1. orthorhombic Sr₆AgAu₅ (Cmmm): r2SCAN meta-GGA unscreened plasma frequency 5.32 eV, √⟨v_F²⟩ 6.59 ×10⁵ m/s, ρ_0λ product 12.2 ×10⁻¹⁶ Ω m², plasma frequency along the direction where it is lowest 5.23 eV, highest plasma frequency ω_p in any direction 5.45 eV, electrical resistivity times electron mean free path (ρ·λ) for transport along the best axis 11.8 ×10⁻¹⁶ Ω m²
2. rhombohedral LaHf₂Ni₉ (R3̄m): r2SCAN meta-GGA unscreened plasma frequency 2.51 eV, √⟨v_F²⟩ 2.02 ×10⁵ m/s, ρ_0λ product 17.9 ×10⁻¹⁶ Ω m², plasma frequency along the direction where it is lowest 2.50 eV, highest plasma frequency ω_p in any direction 2.51 eV, electrical resistivity times electron mean free path (ρ·λ) for transport along the best axis 17.7 ×10⁻¹⁶ Ω m²
3. tetragonal PuMnRuSi₂ (I4̄m2): r2SCAN meta-GGA unscreened plasma frequency 2.20 eV, √⟨v_F²⟩ 2.22 ×10⁵ m/s, ρ_0λ product 25.7 ×10⁻¹⁶ Ω m², plasma frequency along the direction where it is lowest 1.23 eV, highest plasma frequency ω_p in any direction 2.55 eV, electrical resistivity times electron mean free path (ρ·λ) for transport along the best axis 19.7 ×10⁻¹⁶ Ω m²
4. orthorhombic CaLaPdGa (Amm2): r2SCAN meta-GGA unscreened plasma frequency 3.36 eV, √⟨v_F²⟩ 3.65 ×10⁵ m/s, ρ_0λ product 16.9 ×10⁻¹⁶ Ω m², plasma frequency along the direction where it is lowest 2.89 eV, highest plasma frequency ω_p in any direction 3.61 eV, electrical resistivity times electron mean free path (ρ·λ) for transport along the best axis 14.9 ×10⁻¹⁶ Ω m²
5. monoclinic Hf₃Zr₂Si₄ (P2₁/c): r2SCAN meta-GGA unscreened plasma frequency 3.02 eV, √⟨v_F²⟩ 3.61 ×10⁵ m/s, ρ_0λ product 20.3 ×10⁻¹⁶ Ω m², plasma frequency along the direction where it is lowest 2.60 eV, highest plasma frequency ω_p in any direction 3.56 eV, electrical resistivity times electron mean free path (ρ·λ) for transport along the best axis 14.7 ×10⁻¹⁶ Ω m²
6. cubic CaYPt₄ (F4̄3m): r2SCAN meta-GGA unscreened plasma frequency 4.81 eV, √⟨v_F²⟩ 4.94 ×10⁵ m/s, ρ_0λ product 11.5 ×10⁻¹⁶ Ω m²
7. YbPdH3 (Pm-3m): r2SCAN meta-GGA unscreened plasma frequency 4.34 eV, √⟨v_F²⟩ 5.50 ×10⁵ m/s, ρ_0λ product 14.8 ×10⁻¹⁶ Ω m²
8. tetragonal Ba₂MgPd₄Sb₃ (P4̄m2): r2SCAN meta-GGA unscreened plasma frequency 3.68 eV, √⟨v_F²⟩ 5.06 ×10⁵ m/s, ρ_0λ product 20.4 ×10⁻¹⁶ Ω m², plasma frequency along the direction where it is lowest 2.22 eV, highest plasma frequency ω_p in any direction 4.22 eV, electrical resistivity times electron mean free path (ρ·λ) for transport along the best axis 15.6 ×10⁻¹⁶ Ω m²
9. BaAg2Al3 (P6/mmm): r2SCAN meta-GGA unscreened plasma frequency 5.02 eV, √⟨v_F²⟩ 8.04 ×10⁵ m/s, ρ_0λ product 16.4 ×10⁻¹⁶ Ω m², plasma frequency along the direction where it is lowest 4.93 eV, highest plasma frequency ω_p in any direction 5.20 eV, electrical resistivity times electron mean free path (ρ·λ) for transport along the best axis 16.1 ×10⁻¹⁶ Ω m²
10. orthorhombic Mg₅NiAu₆ (Immm): r2SCAN meta-GGA unscreened plasma frequency 6.14 eV, √⟨v_F²⟩ 8.33 ×10⁵ m/s, ρ_0λ product 11.6 ×10⁻¹⁶ Ω m², plasma frequency along the direction where it is lowest 5.87 eV, highest plasma frequency ω_p in any direction 6.44 eV, electrical resistivity times electron mean free path (ρ·λ) for transport along the best axis 10.7 ×10⁻¹⁶ Ω m²
11. Mg5ZnSn4 (P4/mmm): r2SCAN meta-GGA unscreened plasma frequency 9.38 eV, √⟨v_F²⟩ 13.7 ×10⁵ m/s, ρ_0λ product 7.95 ×10⁻¹⁶ Ω m², plasma frequency along the direction where it is lowest 8.42 eV, highest plasma frequency ω_p in any direction 9.83 eV, electrical resistivity times electron mean free path (ρ·λ) for transport along the best axis 7.33 ×10⁻¹⁶ Ω m²
12. tetragonal LaMgAuSi₂ (I4̄m2): r2SCAN meta-GGA unscreened plasma frequency 2.97 eV, √⟨v_F²⟩ 5.14 ×10⁵ m/s, ρ_0λ product 31.7 ×10⁻¹⁶ Ω m², plasma frequency along the direction where it is lowest 2.80 eV, highest plasma frequency ω_p in any direction 3.05 eV, electrical resistivity times electron mean free path (ρ·λ) for transport along the best axis 31.0 ×10⁻¹⁶ Ω m²